HfTiNb$_{4}$ [P$\bar{1}$] by r²SCAN -> Hf-site V$_{zz}$ 12.6 ×10²¹ V/m², asymmetry parameter of the electric field gradient at Hf 0.78, size of the Hf NMR quadrupolar coupling C$_{Q}$ 1031 MHz, highest zero-field quadrupole resonance frequency of the Hf nuclei 207 MHz, Ti-site V$_{zz}$ -1.72 ×10²¹ V/m², asymmetry parameter of the electric field gradient at Ti 0.55
Sc$_{2}$Mg$_{3}$Pt$_{4}$ [C2/m] by r²SCAN -> unscreened Drude plasma energy 4.16 eV, minimum unscreened plasma energy over polarizations 3.18 eV, first (lowest) plasmon energy 12.23 eV, plasmonic quality factor −ε$_{1}$/ε$_{2}$ at 633 nm 0.73, solar-weighted absorptance of an optically thick sample 35 %, visible light transmission (VLT) through a 10 nm film 35 %
Fr4TeSe [P4/mmm] by r2SCAN+rVV10 -> energy separation between the two highest valence bands 0.00 eV
Ti$_{3}$Ni$_{5}$P$_{4}$ [Pm] by r²SCAN -> elastic constant C$_{11}$ 305 GPa, elastic constant C$_{12}$ 142 GPa, elastic constant C$_{13}$ 137 GPa, elastic constant C$_{22}$ 296 GPa, elastic constant C$_{23}$ 155 GPa, elastic constant C$_{33}$ 335 GPa